Computed values

PBEsol on rescaled r²SCAN geometries run on HfN (space group Fm-3m), interstitial I, I takes a site of N and pushes that atom out, under 1 bar of I2, if no compound forms (remark: not checked against measurements; the lowest interstitial has a host atom off its site, which may take a high barrier to reach; the small cell strains the interstitial, raising its energy) finished: log10 of the equilibrium concentration of dissolved I in atoms per host atom at 100 °C = -192.9, log10 of the equilibrium concentration of dissolved I in atoms per host atom at 400 °C = -108.9, log10 of the equilibrium concentration of dissolved I in atoms per host atom at 800 °C = -69.9
r2SCAN run on TiSi2 (space group Cmcm), I interstitial, I takes a site of Si and pushes that atom out, under 1 bar of I2, if no compound forms (remark: not checked against measurements; the lowest interstitial has a host atom off its site, which may take a high barrier to reach; the small cell strains the interstitial, raising its energy) finished: log10 of the equilibrium concentration of dissolved I in atoms per host atom at 100 °C = -123.4, log10 of the equilibrium concentration of dissolved I in atoms per host atom at 400 °C = -70.7, log10 of the equilibrium concentration of dissolved I in atoms per host atom at 800 °C = -46.2
PBEsol on rescaled r²SCAN geometries run on TiC (space group Fm-3m), I interstitial, I takes a site of C and pushes that atom out, under 1 bar of I2, if no compound forms (remark: not checked against measurements; the small cell strains the interstitial, raising its energy) finished: log10 of the equilibrium concentration of dissolved I in atoms per host atom at 100 °C = -126.2, log10 of the equilibrium concentration of dissolved I in atoms per host atom at 400 °C = -71.9, log10 of the equilibrium concentration of dissolved I in atoms per host atom at 800 °C = -46.7
r²SCAN+rVV10 on rescaled r²SCAN geometries run on PtAl2 (space group Fm-3m), I interstitial, I takes a site of Pt and pushes that atom out, under 1 bar of I2, if no compound forms (remark: not checked against measurements; the lowest interstitial has a host atom off its site, which may take a high barrier to reach; in the undisturbed crystal it would dissolve less, bind to vacancies much more strongly and perhaps move faster) finished: log10 of the equilibrium concentration of dissolved I in atoms per host atom at 100 °C = -32.1, log10 of the equilibrium concentration of dissolved I in atoms per host atom at 400 °C = -19.6, log10 of the equilibrium concentration of dissolved I in atoms per host atom at 800 °C = -13.8